Computed values

At the r2SCAN level, Pt diffusion along the coincidence interface of Ru(0001) with Ti-terminated TiN(111) (16:13 supercell match, relative rotation 13.9°, with the strain (0.3% and 0.3%) applied to TiN) (remark: this method missed its lab check; an idealized interface) shows an energy of the substitutional Pt above the most stable state of Pt there of 0.00 eV and an energy of the pair of substitutional Pt and a vacancy on Ru sites above the most stable state of Pt there of 1.60 eV.

According to PBEsol, migration of platinum in the plane of the coincidence interface between Ir(111) and the Ti-terminated (111) face of TiN (16:13 supercell match, relative rotation 13.9°, with the strain (0.8% and 0.8%) applied to TiN) (remark: the same calculation in r2SCAN missed its lab check; an idealized interface) has an energy of the substitutional Pt above the most stable state of Pt there of 0.00 eV.